DFT results

Calculations on ThCa2Te4 in Cmmm, orthorhombic with r2SCAN+D3(BJ)-ATM yield a mean electronic relative permittivity of 6.331 and a long-wavelength refractive index (mean over directions) of 2.516.

With HISS, we obtain for Sr2N2Cl in C2/c, monoclinic a density of states within about 0.2 eV of the Fermi level of 0.126 states/eV per atom.

Calculations on LaTiBiO6 in P312 with SevenNet-l3i5 (machine-learned potential) yield a bulk modulus of 117 GPa.

With GGA-PBEsol, we obtain for Sn5GeSi4C2 in Cm, monoclinic (-1% isotropic strain within the (001) plane) (remark: without LO-TO splitting) a highest zone-center phonon frequency of 792 cm⁻¹.